First-principles data

DFT-HSE06 predicts that the Y-F pair (Y(Al)–F(O)) in α-alumina (charge 0, spin 1/2, about C1 symmetry, nucleus: Al with 5 O at 1.78 to 2.11 Å, 2.73 Å from the atom with the most spin) (remark: this charge is never the stable one; the isotropic part lacks core polarization) has an isotropic component of the aluminum-27 hyperfine interaction of 722 MHz and a b(²⁷Al) = (A_∥ − A_iso)/2 of 32.5 MHz.